Calculations on the gas-phase dissociative electron attachment e⁻ + Zr(OMe)4 → Zr(OMe)3⁻ + OCH3 with ωB97M-V//ωB97X-D3(BJ) (remark: not checked against measurements) yield a thermodynamic threshold (T = 0 K) of 4.56 eV.

Calculations on a vacuum-separated HfO2 (101) slab containing 2 cation planes and constructed from the tetragonal structure (space group P42/nmc) (Miller indices referred to a 3.6 × 3.6 × 5.2 Å cell, clean surface) with HSE06 on r²SCAN+rVV10 geometries (remark: not checked against measurements; the k-mesh can miss a band edge) yield an ionisation energy (mean of both faces) of 7.85 eV, an electron affinity averaged over both surfaces of 1.76 eV and a calculated energy band gap (counting any surface states) of 6.09 eV.

With BEEF-vdW on rescaled rev-vdW-DF2 geometries, we obtain for subsurface interstitial S under the Ni/Si-terminated NiSi(111) surface (axes b < a < c, 1.3 S atoms/nm², most stable site up to 2.15 Å deep) (remark: the same calculation in rev-vdW-DF2 missed its lab check on pure metals; a whole plane shifted sideways, so it may depend on the slab's size; metastable, as a structure with a displaced host atom lies over 1 eV lower) an absorption energy E_abs (S from gaseous H2S minus H2, negative values exothermic) of 3.07 eV and an energy relative to the adsorbed state S* of 4.30 eV.

Calculations on CH2CC adsorbed on the nitrogen-terminated (10-11) face of epsilon-phase TaN with rev-vdW-DF2 yield a minimum adsorbate–surface C–Ta distance of 2.08 Å, a d_max(C-C) within the adsorbate of 1.43 Å and a C–H bond length in the adsorbate of 1.10 Å.

Calculations on the gas-phase reaction MoOCl4 + SiH(OSiH3)3 → MoH(OSi(OSiH3)3)Cl4 (second reactant: a molecular model of a hydride; surface modeled: silica) with ωB97X-D3(BJ) yield a Hirshfeld stockholder charge of the first reactant's molybdenum atom of 0.82 e, a d(Si–H) of the reacting bond in the second reactant of 1.47 Å, a Mayer bond order of the second reactant's reacting silicon–hydrogen bond of 0.97 and a net atomic charge of the reacting Si in reactant 2 by Hirshfeld partitioning of 0.56 e.

Calculations on a C atom (in C2H6NSi; bonded to 2 H, N and Si) of the adsorbed product of the step O-SiH(NMe2)2* → O-SiH(NMeCH2)* + HNMe2 (earlier: SiH(NMe2)3 binds at O-H and loses NMe2 as HNMe2) on amorphous SiO2 surface with OH at an areal density of 4.1 nm⁻² (0.69 nm⁻² coverage) with r²SCAN ΔSCF on r²SCAN+rVV10 geometries (remark: not checked against measurements; one small patch, and a learned potential made the glass; the surface is metastable, as it has a lower form; the product may have lower forms) yield a C 1s binding energy shift with respect to C bound to 3 H and one N in gaseous tris(dimethylamino)silane of -0.27 eV, an initial-state contribution to the C 1s core-level shift relative to C bonded to 3 H and N in gas-phase SiH(NMe2)3 of 0.85 eV and a final-state (screening) part of the C 1s shift (relative to C bonded to 3 H and N in gaseous SiH(NMe2)3) of -1.12 eV.

With PBEsol, we obtain for antipolar orthorhombic (Pbca) HfO2 with Ce on 12.5% of the cation sites, with the dopants filling adjacent cation planes in turn, normal to the polar phase's a axis (stress-free, Hf28Ce4O64 cell) a shortest edge length of the pseudo-cubic unit cell of 5.048 Å, an intermediate pseudo-cubic cell parameter of 5.091 Å and a length of the longest pseudocubic cell edge of 5.261 Å.

With r²SCAN on r²SCAN+rVV10 geometries, we obtain for a surface Ga atom (bonded to 3 As, and to N of the adsorbate; 0.1 Å below the adsorbate-free surface's top heavy atom; one of 2 alike) beside the adsorbed product of the step Hf(NMe2)4 → Hf(NMe2)3* + NMe2* on clean GaAs(110) (0.74 nm⁻² coverage) (remark: the product may have lower forms) a ground-state Bader charge of Ga of 1.01 e, a Bader charge of Ga with the core hole (hole charge included) of 1.02 e and a range of initial-state Ga 2p3/2 core-level shifts among like atoms (max − min) of 0.31 eV.

With LAK on r²SCAN geometries, we obtain for an O atom (bonded to 1 In, 1 Ga and 1 Zn; 3.45 Å from the defect) at an O vacancy (charge +2; the missing O was bonded to 1 Ga and 2 Zn; nearest metals Zn at 2.6 Å, Zn at 2.8 Å, Zn at 2.9 Å, Ga at 2.9 Å and Ga at 3.5 Å) in amorphous InGaZnO4 (remark: such values missed their lab check; a learned potential made the glass) a ¹⁷O quadrupolar coupling constant C_Q of 4.09 MHz.

Calculations on the reaction C2H2(g) → C2H2* (addition to dangling bonds; one C atom bonds to each site) at two neighbouring atoms of a step's edge (bare Si and bare Si) on 2×1-reconstructed Si(001) with unrebonded SB steps, otherwise H-terminated (4.73 nm² supercell) with r²SCAN+rVV10 yield a length of the shorter of the two newly formed C–Si bonds in the product of 1.91 Å and a longer of the two new C-Si bond distances in the product of 1.91 Å.

With CCSD(T)//ωB97X-D3(BJ), we obtain for the gas-phase ion-pair formation e⁻ + CNMe → CN⁻ + CH3⁺ + e⁻ (parent molecule: methyl isocyanide) (remark: not checked against measurements) a thermodynamic threshold (T = 0 K) of 10.11 eV.

With scalar-relativistic MP2, we obtain for an isolated pair of neutral Co and Kr atoms (lowest electronic state found, relative to the separate atoms) (remark: not checked against measurements; far from CCSD(T), as second order isn't enough) an interatomic potential energy U(r) at r = 1.4 Å of 16.54 eV and an interatomic potential energy U(r) at r = 1.6 Å of 6.135 eV.

Calculations on homoepitaxial Cu cluster of 2 atoms on Cu(111) (most favorable adsorption geometry found, cluster unreacted with the surface) with RPBE (remark: the same calculation in r2SCAN+rVV10 missed its lab check) yield a binding energy per atom relative to isolated adatoms (positive = bound) of 0.07 eV, an E_(N−1) + E_1 − E_N (adsorbed clusters and isolated adatom) of 0.14 eV, an energy per atom relative to the bulk metal of 0.63 eV and an average binding energy per atom of the supported cluster, free-atom reference (positive = bound) of 2.41 eV.

Calculations on rutile-phase TiO2 containing 1 Al and 1 Ta in place of Ti atoms per 8 formula units (most stable configuration found, (101)-oriented film coherently strained on MoO2, P1 symmetry, axes of the ideal rutile cell, monodomain, 0 K, fixed strain) with r²SCAN+rVV10 with PBEsol's Born charges and ε∞ (remark: this method missed its lab check; for one orientation of the dopants; the cell is polar, so this may be a frozen ferroelectric's response; r2SCAN+rVV10 missed a lab check of how strain shifts anatase's soft mode; undoped rutile TiO2 comes out much too soft) yield an induced OOP polarization at 1 MV/cm (dielectrically softer sense) of 9.33 μC/cm2 and an electrostatic energy density stored at 1 MV/cm in the dielectrically softer direction along the film normal of 4.14 J/cm³.

With B2GP-PLYP-D3(BJ)//ωB97X-D3(BJ), we obtain for the gas-phase dissociative electron attachment e⁻ + AlH3(NMe3) → AlH2(NMe3) + H⁻ (remark: not checked against measurements) a thermodynamic threshold (T = 0 K) of 3.19 eV.

Calculations on the aqueous cleavage of the Si-N bond of Si(NH2)2F-N(SiH3)2 (a cluster model of silicon nitride) by acid hydrolysis with H3O⁺ (3 further explicit waters, etchant at 1 mol/L, associative path) with ωB97M-V/C-PCM//B3LYP-D4 (remark: this method missed its lab check; probably overstates the barrier, as another protonated group would leave first; ωB97M-V's Si-N barriers are far below those from measured etch rates) yield a largest free energy barrier at 25 °C measured from the reactants or any preceding minimum of 57.4 kJ mol⁻¹ and a common logarithm of the transition-state theory (TST) rate per bond per second in 1 molar etchant at 25 °C of 2.7.

With r2SCAN, we obtain for an O atom (bonded to 1 In and 3 Zn at 1.95 to 2.15 Å) in amorphous In-Zn-O with In:Zn = 1:3 (quenched, defect-free, sample ID 4) (remark: such values missed their lab check; a learned potential made the glass; the sign means little, as η is near 1) a ¹⁷O quadrupolar coupling constant C_Q of 1.97 MHz and a quadrupolar asymmetry parameter η_Q of 0.92.

With transition-state theory on rev-vdW-DF2//r²SCAN+rVV10, we obtain for bis(acetylacetonato)dioxomolybdenum adsorbed on a full inhibitor layer of aniline (bound by aniline → C6H6N* + ½ H2; 2.6 per nm²) on bare (110) face of molybdenum (1.54 nm² slab cell, gas phase at 10 Pa) (remark: not checked against measurements; with estimated vibrations) a lg θ_eq for molecular adsorption at 250 °C, with no reactions considered of -5.7.

Calculations on aqueous [In(C3H11N2)(OH)(H2O)4]³⁺ (octahedral, singlet, ligand bound by 1 amine N, protonated at amine N; ligand, in any protonation state: 1,3-diaminopropane) with ωB97M-V/SMD//B3LYP-D4 with 12 explicit outer waters yield an intrinsic atomic orbital charge summed over the explicit outer waters of 0.67 e.

Calculations on BF3(ads) on clean Ru(0001) (coverage 0.99 × 10¹⁴ cm⁻², molecular state) with r²SCAN+rVV10 yield a surface distortion energy of 0.06 eV, an E(adsorbate in adsorbed geometry) − E(relaxed free adsorbate) of 1.12 eV, an interaction energy between the deformed adsorbate and the deformed surface of -1.54 eV, a change in nonlocal dispersion energy on adsorption of -0.30 eV, a zero-point energy change upon adsorption (ΔZPE) of -0.02 eV and a highest harmonic wavenumber of the adsorbate of 1136 1/cm.

Calculations on the gas-phase reaction AuMe3(PMe3) + NH3 → AuMe2(NH2)(PMe3) + CH4 with PBE0-D3(BJ) (remark: not checked against measurements; the barrier from the reactants' complex may be much higher) yield an enthalpy of activation at 298 K (one step, relative to separated reactants) of 165.6 kJ mol⁻¹ and an entropic term ΔS‡ of the one-step barrier at 298 K and 1 bar, measured from separated reactants of -146 J/(mol K).

With HSE06 on r²SCAN+rVV10 geometries, we obtain for substitutional N_O defect at the (100) 180° domain wall of Pca2_1 Hf0.5Zr0.5O2 (tetragonal distortion in phase across the boundary, polar layers not offset, cation planes alternating along the c axis, net charge -1, defect at nonpolar parent coordinates (0.25, 0.75, 0.25), O site of coordination number 3, 51 Å² of boundary per defect, boundary motion with O confined to its cation tetrahedron) (remark: not checked against measurements; the fixed cell favours places midway through a step; depends on the cell's width; uncorrected for its images' field, which can attract the wall) an E_b (wall step through the defect, easier direction) of 0.210 eV, a domain-wall step barrier through the defect, harder direction of 0.323 eV, an overall energy barrier for the domain wall to pass the defect, easier direction of 0.351 eV and an overall barrier to wall passage through the defect, higher-barrier direction of 0.386 eV.

Calculations on the aqueous conversion of [In(H3SiO4)2(H2O)4]⁺ (octahedral, singlet, ligand bound by 2 O, protonated at O ×6) to [In(H3SiO4)2(H2O)5]⁺ (pentagonal bipyramidal, singlet, ligand bound by 2 O, protonated at O ×6) (balanced by liquid water; ligand, in any protonation state: silicate) with PBE0-D3(BJ)/SMD//B3LYP-D4 with no outer waters (remark: not checked against measurements) yield a ΔG⦵ at 25 °C of 27.5 kJ mol⁻¹.

With r²SCAN+rVV10, we obtain for H in place of N at the 180° domain wall on (10-10) in wurtzite AlN (the zigzag inversion boundary IDB*, charge +2, one defect per 93 Å² of wall, wall moving held flat) (remark: not checked against measurements; uncorrected for its images' field, which can attract the wall) an E_b (wall step through the defect, easier direction) of 2.509 eV, a domain-wall step barrier through the defect, harder direction of 3.303 eV, an overall energy barrier for the domain wall to pass the defect, easier direction of 3.684 eV and an overall barrier to wall passage through the defect, higher-barrier direction of 3.762 eV.

With rev-vdW-DF2, we obtain for an adlayer of atomic Si on Ni-terminated δ-Ni2Si(100) (axes b < a < c) (1.05 nm² cell) an eΦ at an adsorbate coverage of 15.3 per nm² of 4.84 eV and an average Bader charge per adsorbate at a coverage of 15.3 nm⁻² of 0.14 e.

With HSE06, we obtain for Ca_Al in 2H-aluminum nitride (total magnetic moment 2 μB for q = +1 and 1 μB for q = 0) an offset ΔQ of the potential energy curve minima for charge states +1 and 0 of 1.43 amu^½ Å and a largest atomic displacement between the +1 and 0 charge states of 0.14 Å.

With transition-state theory on r²SCAN+rVV10, we obtain for the reaction Si-H + HBr → Si-Br + H2 of one molecule with one Si-H bond in hydrogenated amorphous silicon carbonitride (SiCN:H) with 39% H (modelled as Si36N22C28H54) (at one 1.5 Å bond picked for a low transition state, with the attacked Si bonded to 1 H, 2 N and 1 C, and the leaving H to 1 Si) (remark: not checked against measurements; the glass is a bond-switching model; may be several orders of magnitude too high; no tunnelling or back reaction) a log10 rate coefficient (s⁻¹, molecule already at the bond, 25 °C) of -4.6 and a log10(r/s⁻¹) for the per-bond rate r at 25 °C and an equilibrium gas pressure of 1 bar of -4.6.

With rev-vdW-DF2, we obtain for outward migration of hydrogen at W(110) (1.8 H atoms/nm², from the most stable subsurface site within 2.15 Å of the surface to the most stable surface site) a zero-point-exclusive overall barrier height of 0.04 eV, a barrier zero-point correction ΔZPE of -0.04 eV and a kinetic prefactor (300 °C) of 1.1e+13 s⁻¹.

Calculations on e + GaCl2(NH2) → NH2 + GaCl2+ + 2e (dissociative ionization, gas phase) with CCSD(T)//ωB97X-D3(BJ) (remark: not checked against measurements) yield a thermodynamic threshold (T = 0 K) of 11.90 eV.

Calculations on the homogeneous gas-phase reaction of the Ta(N(CH3)2)5 precursor with SiH4 (silylated product Ta(N(CH3)2)4(SiH3), byproduct HN(CH3)2) with PW6B95-D3(BJ)//ωB97X-D3(BJ) (remark: not checked against measurements) yield an enthalpic barrier at 298 K from infinitely separated reactants along the singlet reaction path of 113.8 kJ mol⁻¹.

With ωB97M-V//ωB97X-D3(BJ), we obtain for the gas-phase dissociation SiH3(CH2Ph)⁺ → SiH2(CH2Ph)⁺ (rearranged) + H (remark: not checked against measurements) an energy of dissociation at 0 K of 1.89 eV.

With r2SCAN, we obtain for S in place of Cu at the Σ = 5 (310) symmetric tilt grain boundary (tilt axis [001]) in θ-CuAl2 (X_Cu substitutional at the GB, distance to GB plane 1.2 Å, one X atom per 0.91 nm²) (remark: not checked against measurements; the solute relaxes over 1 Å off that site) an energy change on moving the solute from a substitutional site in bulk CuAl2 to the segregation site of -0.69 eV.